Computed values

[HSE06] Ga4N3P(11-20) (R3m, no. 160), slab thickness = 6.7 Å (remark: doubtful: it includes the strain energy of another functional's geometry): surface formation energy = 0.86 J/m2